Computed values

Formula & Symmetry & System & Theory & Remark & Result \\
\hline
Si-I & - & substitutional aluminum neighboring a hydrogen interstitial defect, charge state 0 & r²SCAN & such values missed their lab check; one k-point can split like atoms by about 0.3 eV; the frozen core may make Si's shifts 10 to 20% too large & Si 2p binding-energy shift from the defect-free crystal in the initial-state approximation (average of 2 atoms 4.1 Å from the defect center) 0.06 eV; ΔE$_B$(Si 2p) w.r.t. perfect bulk (initial-state approx., 1 atom, 4.2 Å from defect center) -0.08 eV; Si 2p binding-energy shift from the defect-free crystal in the initial-state approximation (average of 2 atoms 4.3 Å from the defect center) -0.03 eV; ΔE$_B$(Si 2p) w.r.t. perfect bulk (initial-state approx., 1 atom, 4.5 Å from defect center) 0.06 eV; ΔE$_B$(Si 2p) w.r.t. perfect bulk (initial-state approx., 1 atom, 5.6 Å from defect center) 0.11 eV \\
β-Si$_3$N$_4$ & - & silicon-on-nitrogen antisite neighboring a nitrogen vacancy defect, defect charge +2, 3-fold N site (N–Si 1.73–1.74 Å) and 3-fold N site (N–Si 1.73 Å) & r²SCAN & such values missed their lab check; the frozen core may make Si's shifts 10 to 20% too large & ΔE$_B$(Si 2p) w.r.t. perfect bulk (initial-state approx., 1 atom, 3.4 Å from defect center) 1.29 eV; ΔE$_B$(Si 2p) w.r.t. perfect bulk (initial-state approx., 1 atom, 3.7 Å from defect center) 1.40 eV \\
α-quartz SiO2 & P3221 & Sn on Si's site next to interstitial Cu, charge +1 & r²SCAN & such values missed their lab check & Si 2p binding energy shift from the defect-free crystal in the initial-state approximation, for one atom 4.1 Å from the defect centre (lower value of 2 site types at this distance) 0.59 eV; Si 2p BE(defective) − BE(pristine), initial state only, single atom, higher-valued of 2 kinds of site at 4.1 Å from the defect centre 1.18 eV \\
4H-SiC & - & boron on the carbon site neighboring an oxygen interstitial defect, 4H, q = -1, C site (4 × Si at 1.89 Å) & r²SCAN & such values missed their lab check; the frozen core may make Si's shifts 10 to 20% too large & Si 2p binding-energy shift from the defect-free crystal in the initial-state approximation (average of 2 atoms 2.0 Å from the defect center) -1.32 eV; ΔE$_B$(Si 2p) w.r.t. perfect bulk (initial-state approx., 1 atom, 2.1 Å from defect center) -0.45 eV; ΔE$_B$(Si 2p) w.r.t. perfect bulk (initial-state approx., 1 atom, 2.4 Å from defect center) -1.20 eV; ΔE$_B$(Si 2p) w.r.t. perfect bulk (initial-state approx., 1 atom, 2.5 Å from defect center) -0.09 eV; ΔE$_B$(Si 2p) w.r.t. perfect bulk (initial-state approx., 1 atom, 4.2 Å from defect center) -0.51 eV \\